Calculated properties

Ca3Ga2P4 [C2/c, no. 15]
functional: r²SCAN0
calculated band-gap energy: 2.56 eV

Mg2Zn3SSe4 [R3m, no. 160], under biaxial strain of +1.6% in the (10-10) plane
functional: DFT-r2SCAN
remark: without LO-TO splitting
maximum zone-center phonon frequency (no LO-TO splitting): 330 cm^-1